Simulation summary

compound, symmetry, system, theory, remark, result
Al3As2Sb, #119, -, SCAN, -, calculated smallest direct gap 1.516 eV
WPt3Zn2, #123, -, HSE06, -, formation energy -0.5 eV/atom
MgLa4Ga, #123, -, BEEF-vdW, doubtful, density of states within about 0.2 eV of the Fermi level 1.448 states/eV per atom
Sc3ZnAl2, P4/mmm, -1.5% biaxial strain in the (110) plane, SCAN+rVV10, -, "density of states within about 0.2 eV of the Fermi level 0.514 states/eV per atom; energy relative to the unstrained cell 7.647 meV/atom; mean in-plane stress, positive in tension -3.409 GPa"
Nb3CrMo4, #123, keeping the Nb3TiMo4 lattice, AM05, -, density of states within about 0.2 eV of the Fermi level 0.592 states/eV per atom
SrYIr4, #216, -, PET-OMat-S (machine-learned potential), -, volume 19 Å³/atom
FePbF6, #148, keeping the FeSnF6 lattice, r2SCAN, without LO-TO splitting, highest zone-center phonon 468 cm-1
AgZn2AlTe4, #121, -, LDA, doubtful: it includes the strain energy of another functional's geometry, formation energy -0.3 eV/atom